DFT results

MgMn2Au3 in P4/mmm; PBEsol (remark: not the ground state); K0 119 GPa
SrLaIr4Ge4 in Cmmm; MACE-MPA-0 (machine-learned potential); K0 101 GPa
RhCuAl3 in I4mm; MACE-MPA-0 (machine-learned potential); K0 112 GPa
PbSi8C in R3m; PET-OMat-S (machine-learned potential); K0 76 GPa
WPt2Cu in P4/mmm; PET-OMat-S (machine-learned potential); K0 213 GPa
Cd2SrS3 in Immm; PET-MAD-S 1.6 (machine-learned potential); K0 67 GPa
GaB3P4 in Cm; r²SCAN; K0 137 GPa
RbK2H2F in I4/mmm; PET-MAD-S 1.6 (machine-learned potential); K0 19 GPa
SnSi5 in C2/m; MACE-MPA-0 (machine-learned potential); K0 82 GPa
W3Ta in P4/mmm; r²SCAN; K0 291 GPa
Cs2H2S in C2/c; PET-MAD-S 1.6 (machine-learned potential); K0 16 GPa
ScZnPO in P4/nmm; PET-OMAD-S (machine-learned potential); K0 90 GPa
In4GaAl3Sb8 in I-4m2; PET-MAD-S 1.6+D3(BJ) (machine-learned potential); K0 47 GPa
Ta10PdPt in C2/m; EAM (force field); K0 185 GPa
CuHg2GaS4 in I-4; r²SCAN; K0 70 GPa
Au2HgGeTeSSe2 in P1; r²SCAN (remark: doubtful: it relaxed to a cell whose proportions differ from the given one's by over 8%); K0 22 GPa
InAl5P4Bi2 in P3m1; PBEsol; K0 60 GPa
Cd2Zn4TeSSe4 in P1; PBEsol; K0 59 GPa
CoGaGe in F-43m; PET-OMat-S (machine-learned potential); K0 113 GPa
NaLi2AsBr6 in R-3; PET-OMat-S (machine-learned potential); K0 13 GPa
InGa5P4As2 in P1; PET-OMat-S (machine-learned potential); K0 66 GPa
V8NiPd2Pt in C2/m; PBEsol; K0 221 GPa
Au3InSnBi in R3; PBEsol; K0 87 GPa
Na2LiPO4 in I-42m; MACE-MPA-0 (machine-learned potential); K0 59 GPa